RPBE gives Al2Cu [P-3m1, trigonal] (+2.4% biaxial strain in the (0001) plane, other dimensions held) an electronic density of states near the Fermi level (within about 0.2 eV) of 0.244 states/eV per atom and a mean Fermi velocity ⟨vF⟩ of 10.13 10⁵ m/s.